Calculated properties

hybrid DFT (HSE06) run on zirconium(IV) silicate (ZrSiO4) (I4_1/amd, #141), N–N defect pair (N_O–N_O) (remark: N_O–N_O(+4) may not be converged; the host may rearrange around N_O–N_O(+4)) finished: pairing energy (N_O (q = +2) + N_O (q = +2) -> (N_O–N_O) (q = +4), isolated defects minus complex) = 3.21 eV
r²SCAN+rVV10 with HSE06 band edges run on HgCdTe2 (P-4m2), Hg on Cd's site, in the growth that favours it most finished: defect formation energy ΔHD,q (q = +2, EF = EV) = 0.67 eV, defect formation energy ΔHD,q (q = 0, EF = EV) = -0.01 eV
r²SCAN+U run on CaV0.25Ti0.75O3 (Pnma), random alloy finished: alloy mixing energy E_mix = 2.4 meV/atom, symmetric Margules parameter W = 0.064 eV per shared site, net spin magnetic moment per atom = 0.00 μB/atom, D_calc = 4.10 g/cm^3, excess volume relative to Vegard's law = 0.1 %
r²SCAN with HSE06 band edges run on AgCuCdSiSe4 (I-4, #82), F-on-Se substitution (F_Se) finished: trap level Et − Ev (0/+) = 1.36 eV, trap depth Ec − Et (0/+) = 0.01 eV
DD-RSH-CAM run on MgHgCd2S4 (I-42m, #121), La-on-Hg substitution (La_Hg) finished: trap level Et − Ev (0/+) = 2.77 eV, trap depth Ec − Et (0/+) = 0.03 eV
DFT (r2SCAN) run on wolframite-type zinc molybdenum oxide, neutral vacancy on the Zn sublattice (V_Zn), Zn-rich limit finished: ΔM_tot = 0.0 Bohr magnetons
DFT (r2SCAN) run on MgGeAs2 (I-42d), (101) surface, ending in half a plane of As over Mg, from the bulk band edges finished: E_vac − E_CBM = 3.44 eV
r²SCAN+rVV10 run on Cd0.514Hg0.486Te (F-43m, #216), random substitutional alloy finished: average nearest-neighbor distance d(Hg–Te) = 2.83 Å, average nearest-neighbor distance d(Cd–Te) = 2.82 Å